{"formula": "hexagonal CRe₂", "sg": "#194", "case": "Ag_Re, site fraction 1/16", "xc": "r²SCAN", "DOS near E_F (about ±0.4 eV) [states/eV per atom]": 0.343}
{"formula": "LiMg7", "sg": "P-6m2", "case": "Zr substituting for Li, 11.1% Zr", "xc": "GGA-PBE", "DOS near E_F (about ±0.4 eV) [states/eV per atom]": 0.409}
{"formula": "triclinic Nb₂O₈RuW", "sg": "#2", "xc": "WC", "DOS near E_F (about ±0.4 eV) [states/eV per atom]": 0.703}
{"formula": "trigonal NNbTa", "sg": "#157", "case": "Sb_Ta, Sb doping level: 16.7%", "xc": "LAK", "DOS near E_F (about ±0.4 eV) [states/eV per atom]": 0.345}
{"formula": "NbW2Mo", "sg": "C2/m", "xc": "DFT-LDA", "DOS near E_F (about ±0.4 eV) [states/eV per atom]": 0.476}
{"formula": "tetragonal Ba₂O₆TiV", "sg": "#123", "xc": "WC", "DOS near E_F (about ±0.4 eV) [states/eV per atom]": 0.232, "spin polarization near the Fermi level [%]": 64.26}
{"formula": "HfZrTaSe6", "case": "neutral Se vacancy (next to 2 Ta and 1 Zr) in a sheet, 27-atom cell", "xc": "GGA-PBEsol", "DOS near E_F (about ±0.4 eV) [states/eV per atom]": 0.344}
{"formula": "B2 CuPd", "sg": "#221", "xc": "GGA-PBEsol", "DOS near E_F (about ±0.4 eV) [states/eV per atom]": 0.653}